Computed values

DFT-PBEsol run on orthorhombic Ni2MgP (Pnma, #62) finished: D(E) averaged from about 0.4 eV below to about 0.4 eV above E_F = 0.385 states/eV per atom
DFT (LDA) run on cubic Mn2LiTe4 (Fd-3m, #227) finished: D(E) averaged from about 0.4 eV below to about 0.4 eV above E_F = 0.641 states/eV per atom, spin polarisation of the electronic states near the Fermi level = 7.68 %, maximum local spin moment = 3.299 μ_B
DFT-PBEsol run on tetragonal ordered W0.5Mo0.5O2 (P-421m, #113) finished: D(E) averaged from about 0.4 eV below to about 0.4 eV above E_F = 0.262 states/eV per atom
DFT-PBE run on Ti4Si3Ge (C2/m) finished: D(E) averaged from about 0.4 eV below to about 0.4 eV above E_F = 0.645 states/eV per atom, E − E(Fmmm ordering) = -5.836 meV/atom
DFT-r2SCAN run on orthorhombic Ga4Na9 (Cmcm, #63) finished: D(E) averaged from about 0.4 eV below to about 0.4 eV above E_F = 0.377 states/eV per atom
PW91 run on HfTiVN3 (P-3m1), P-3m1 order with 33% unlike pairs finished: D(E) averaged from about 0.4 eV below to about 0.4 eV above E_F = 0.523 states/eV per atom
DFT-PBEsol run on tetragonal Al4Ni15Ti (P4/mmm, #123), (110) biaxial strain, ε = +1.5% (remark: doubtful) finished: D(E) averaged from about 0.4 eV below to about 0.4 eV above E_F = 0.808 states/eV per atom
AM05 run on ZnCo3C (Pm-3m), no spin (remark: doubtful) finished: D(E) averaged from about 0.4 eV below to about 0.4 eV above E_F = 0.983 states/eV per atom
DFT-PBEsol run on triclinic FeGe2Te2Se (P1, #1) (remark: not the ground state) finished: D(E) averaged from about 0.4 eV below to about 0.4 eV above E_F = 0.730 states/eV per atom, spin polarisation of the electronic states near the Fermi level = -48.87 %, maximum local spin moment = 2.850 μ_B
r2SCAN+D3(BJ) run on orthorhombic Mo2WTaSe8 (Pmm2, #25), (010) biaxial strain, ε = +2.25% finished: D(E) averaged from about 0.4 eV below to about 0.4 eV above E_F = 0.223 states/eV per atom, strain energy = 13.87 meV/atom, average of the two in-plane principal stresses (tension taken as positive) = 4.691 GPa
DFT-PBE run on hexagonal Zn10CdCa (P6/mmm, #191), uniaxial [11-20] strain of +1.2% finished: D(E) averaged from about 0.4 eV below to about 0.4 eV above E_F = 0.364 states/eV per atom, uniaxial stress (tension positive) = 0.024 GPa
DFT (LDA) run on trigonal Nb2ZrHf3N6 (P3m1, #156) finished: D(E) averaged from about 0.4 eV below to about 0.4 eV above E_F = 0.377 states/eV per atom
DFT-PBE run on monoclinic Ni4Co4Si3Ge (Pm, #6), uniaxial [010] strain of -1% finished: D(E) averaged from about 0.4 eV below to about 0.4 eV above E_F = 0.762 states/eV per atom, strain energy = 0.750 meV/atom, uniaxial stress (tension positive) = -2.271 GPa
DFT-PBEsol run on RuAg4 (P-1) (remark: not the ground state) finished: D(E) averaged from about 0.4 eV below to about 0.4 eV above E_F = 0.838 states/eV per atom, maximum local spin moment = 1.077 μ_B
DFT-PBE run on orthorhombic TaTi2HfO8 (Pmmm, #47), lattice fixed to that of HfTi2VO8 (remark: doubtful) finished: D(E) averaged from about 0.4 eV below to about 0.4 eV above E_F = 0.316 states/eV per atom
DFT-PBE run on tetragonal FeLiAs (P4/nmm, #129), FM ordering finished: D(E) averaged from about 0.4 eV below to about 0.4 eV above E_F = 0.625 states/eV per atom, spin polarisation of the electronic states near the Fermi level = -30.90 %, maximum local spin moment = 0.383 μ_B
DFT (LDA) run on orthorhombic ScB7P8 (Imm2, #44) finished: D(E) averaged from about 0.4 eV below to about 0.4 eV above E_F = 0.227 states/eV per atom
DFT-PBEsol run on hexagonal Co6CdGe6 (P6/mmm, #191) finished: D(E) averaged from about 0.4 eV below to about 0.4 eV above E_F = 0.592 states/eV per atom
DFT-PBEsol run on Re3MoO12 (Cmmm) finished: D(E) averaged from about 0.4 eV below to about 0.4 eV above E_F = 0.193 states/eV per atom
DFT-PBE run on orthorhombic Mo2TiNbTe8 (Pmm2, #25) finished: D(E) averaged from about 0.4 eV below to about 0.4 eV above E_F = 0.639 states/eV per atom
DFT-r2SCAN run on tetragonal Ti2TaBa3O9 (P4/mmm, #123), +3.38% shear, axes [100] and [001] (remark: doubtful) finished: D(E) averaged from about 0.4 eV below to about 0.4 eV above E_F = 0.192 states/eV per atom
DFT (LDA) run on monoclinic W3NbS7Se (Pm, #6) (remark: doubtful: the average over energy may be far from the value at the Fermi level itself, and can even change the other way) finished: D(E) averaged from about 0.4 eV below to about 0.4 eV above E_F = 0.234 states/eV per atom
DFT (LDA) run on NbTi2MoS8 (P-6m2), on the lattice of NbW2MoS8 finished: D(E) averaged from about 0.4 eV below to about 0.4 eV above E_F = 0.398 states/eV per atom
DFT (LDA) run on hexagonal Sn3As4 (P63/m, #176) finished: D(E) averaged from about 0.4 eV below to about 0.4 eV above E_F = 0.295 states/eV per atom